{"formula": "a free-standing (011) film of 8 cation layers cut from polar orthorhombic (Pca21) Hf0.5Zr0.5O2", "case": "polar axis c, Hf and Zr in alternate planes, with 1 × (3 O replaced by 2 N) on each face per 37 Å² cell", "xc": "HSE06 on r²SCAN+rVV10 geometries", "remark": "not checked against measurements; the k-mesh can miss a band edge", "ionisation energy E_I on the P+ side [eV]": 5.37, "IP on the negative side of the polarization [eV]": 6.01, "E_ea (positively polarised face) [eV]": 1.93, "EA (negative polar face) [eV]": 2.57, "computed VBM–CBM gap (counting any surface states) [eV]": 3.44}
{"formula": "the gas-phase ion-pair formation e⁻ + Mo(MeCp)(CO)2 → Mo(CO)2⁺ + MeCp⁻ + e⁻", "xc": "B2GP-PLYP-D3(BJ)//ωB97X-D3(BJ)", "remark": "not checked against measurements", "reaction threshold energy from thermochemistry at 0 K [eV]": 10.08}
{"formula": "the gas-phase reaction SiCl(NH2)3 → SiCl(NH2)2 + NH2", "xc": "a collision-limit estimate on ωB97M-V//PBE0-D3(BJ)", "remark": "not checked against measurements", "log₁₀ of the upper-bound high-pressure-limit rate coefficient in s⁻¹ at 200 °C": -33.3, "log₁₀ of the upper-bound high-pressure-limit rate coefficient in s⁻¹ at 300 °C": -24.2, "log₁₀ of the upper-bound high-pressure-limit rate coefficient in s⁻¹ at 400 °C": -17.8}
{"formula": "gas-phase dissociative electron attachment e⁻ + MoMeCl4 → MoMeCl3 + Cl⁻", "xc": "CCSD(T)//ωB97X-D3(BJ)", "remark": "not checked against measurements; some of this molecule's thresholds have a large triples correction", "reaction threshold energy from thermochemistry at 0 K [eV]": -1.38}
{"formula": "aqueous half-reaction [RuO4]⁻ + H2O + H⁺ + e⁻ ⇌ [RuO3(OH)(H2O)]⁻", "xc": "PBE0-D3(BJ)/SMD//B3LYP-D4 with 12 explicit outer waters", "remark": "the method's mean absolute error on like measurements is 0.19 V", "standard electrode potential vs SHE [V]": 1.36}
{"formula": "4H-SiC", "case": "La substituting for C (La(C)), 4H structure, off-center La_C(h) with charge -1, phonon scattering by carriers excluded, direction-averaged", "xc": "PBEsol (partly with r²SCAN force constants) + T-matrix and Boltzmann transport", "remark": "the same calculation in r2SCAN missed its lab check on dopants that give free carriers; the defect's scattering is probably a little low; from a small supercell, whose images affect the defect strongly", "κ_ph (T = 300 K, n_def = 1 × 10¹⁷ cm⁻³) [W m-1 K-1]": 419, "lattice thermal conductivity κ_L (300 K, 1e18 defects/cm³) [W m-1 K-1]": 380, "k_L (300 K, defect conc. 1e19 cm⁻³) [W m-1 K-1]": 261, "lattice thermal conductivity κ_L (300 K, 1e20 defects/cm³) [W m-1 K-1]": 104}
{"formula": "Mo(110) with a terrace Cl coverage of 5.4 nm⁻²", "case": "etch step *MoCl2 + *Cl → MoCl3(g) (the Mo is an adatom, and takes Cl from the terrace), 1.12 nm² surface cell", "xc": "rev-vdW-DF2//r²SCAN+rVV10", "remark": "not checked against measurements; a structure isn't fully relaxed; the open-shell product is less sure", "desorption energy of the gaseous reaction product [eV]": 4.49}
{"formula": "interstitial O₂ in amorphous In-Ga-O (In:Ga = 1:5)", "case": "adjacent to a void, where the charge 0 state is a triplet O₂ molecule with no metal bound to either O, Fermi energy at the conduction band edge, relative to gaseous O₂", "xc": "HSE06 (relaxed in HSE06)", "remark": "a learned potential made the glass; not checked against measurements, and a related check on crystals missed; without dispersion; one site in one model", "defect formation energy E^f[X^q] for q = 0 [eV]": 0.92, "defect formation energy E^f[X^q] for q = -1 [eV]": -0.18}
{"formula": "reaction CH₃N(C)CH₂* + O* → CH₃N(C)CH* + OH* on the Ni(111) surface", "xc": "harmonic transition-state theory on RPBE//rev-vdW-DF2", "log10 of the forward rate constant in s⁻¹ at 200 °C, per site at unit coverages": 1.3, "log10 of the forward rate constant in s⁻¹ at 300 °C, per site at unit coverages": 3.5, "log10 of the forward rate constant in s⁻¹ at 400 °C, per site at unit coverages": 5.0, "log10 of the reverse reaction rate per site in s⁻¹ at unit coverages and 300 °C": 5.8}
{"formula": "gaseous LuCl3", "case": "name: lutetium trichloride", "xc": "binary-encounter-Bethe (BEB) theory on Hartree-Fock orbitals with an ωB97M-V threshold", "remark": "not checked against measurements; Hartree-Fock's electronic state may differ from DFT's", "ionization rate constant K_iz for Maxwellian electrons at T_e = 2 eV [m³/s]": 1.9e-16, "ionization rate constant K_iz for Maxwellian electrons at T_e = 3 eV [m³/s]": 2e-15, "ionization rate constant K_iz for Maxwellian electrons at T_e = 5 eV [m³/s]": 1.6e-14, "ionization rate constant K_iz for Maxwellian electrons at T_e = 10 eV [m³/s]": 8.7e-14}
{"formula": "gaseous c-C3F6", "case": "name: hexafluorocyclopropane", "xc": "binary-encounter-Bethe (BEB) theory on Hartree-Fock orbitals with an ωB97M-V threshold", "remark": "not checked against measurements", "ionization rate constant K_iz for Maxwellian electrons at T_e = 2 eV [m³/s]": 3.9e-17, "ionization rate constant K_iz for Maxwellian electrons at T_e = 3 eV [m³/s]": 4.4e-16, "ionization rate constant K_iz for Maxwellian electrons at T_e = 5 eV [m³/s]": 4.2e-15, "ionization rate constant K_iz for Maxwellian electrons at T_e = 10 eV [m³/s]": 3.4e-14}
{"formula": "polar Pca2₁ phase of Hf₀.₅Zr₀.₅O₂ with 3.12 cat.% Ga and 3.12 cat.% Ta", "case": "fully relaxed, one Hf₁₅Zr₁₅GaTaO₆₄ SQS, uniform switching through the tetragonal P4_2/nmc structure", "xc": "HSE06 on r²SCAN+rVV10 geometries", "computed VBM–CBM gap (at the transition state) [eV]": 5.58}
{"formula": "a free-standing (100) film of 8 cation layers cut from cubic (Fm-3m) ZrO2", "case": "bare, held to its symmetry", "xc": "LDA on r²SCAN+rVV10 geometries", "remark": "not checked against measurements; keeps its phase only while its symmetry is held", "γ_surf (mean of both faces) [J/m^2]": 2.51, "relative energy ΔE referenced to monoclinic P21/c bulk [meV per cation]": 600.3, "absolute vacuum-level difference between the two surfaces [eV]": 0.00}
{"formula": "O vacancy with extra H and F, near the a-HfO₂/a-InGaZn₄O₇ interface", "case": "0.6 Å from interface 1 on the amorphous InGaZn₄O₇ side", "xc": "HSE06", "remark": "one site in one model; a nearby site is lower; a lower state of another sort isn't counted; includes a wider rearrangement of the stack; a lower structure may be missing; not checked against measurements", "binding energy (positive if bound) relative to a free H atom and a free F atom (charge +2 before and after) [eV]": 7.93, "binding energy (positive if bound) relative to a free H atom and a free F atom (Fermi level at the VBM of amorphous InGaZn4O7) [eV]": 7.93, "binding energy (positive if bound) relative to a free H atom and a free F atom (Fermi level at mid-gap of amorphous InGaZn4O7) [eV]": 7.93, "binding energy (positive if bound) relative to a free H atom and a free F atom (Fermi level at the CBM of amorphous InGaZn4O7) [eV]": 7.93}
{"formula": "(0001) surface of β-Si₃N₄ covered by 6.0 NH₂ and 6.0 NH per nm²", "case": "reaction N-AlMe(OiPr)* + NH3 → N-Al(NH2)(OiPr)* + CH4 (co-reactant's ligand exchange; following N-H* + AlMe2(OiPr) → N-AlMe(OiPr)* + CH4; the grafted Al is bonded to one N and two NH2 of the surface), 1.50 nm² surface cell", "xc": "r²SCAN+rVV10", "remark": "not checked against measurements", "E_ads of the unreacted molecule (negative = bound) [eV]": -0.37, "reaction energy ΔE, separated reactants → separated products [eV]": -0.90, "energy change from separated reactants to products still adsorbed on the surface [eV]": -1.06, "energy cost of desorbing the gaseous product from the surface [eV]": 0.16}
{"formula": "Si", "case": "complex of an Al substitutional and an Au substitutional (Al(Si)–Au(Si)), spin magnetic moments of 1 and 2 μB in charge states +1 and 0, respectively", "xc": "DD-r²SCAN", "remark": "the spin is unsure; such values missed their lab check", "reorganization energy in charge state +1, from the optimized geometry of charge state 0 [eV]": 0.05, "electron–phonon coupling strength (Huang–Rhys factor) in charge state +1, from the geometry of charge state 0": 3.3, "1D effective phonon energy ħΩ, charge +1, +1/0 CCD [meV]": 15, "reorganization energy in charge state 0, from the optimized geometry of charge state +1 [eV]": 0.07, "electron–phonon coupling strength (Huang–Rhys factor) in charge state 0, from the geometry of charge state +1": 4.2, "1D effective phonon energy ħΩ, charge 0, +1/0 CCD [meV]": 16}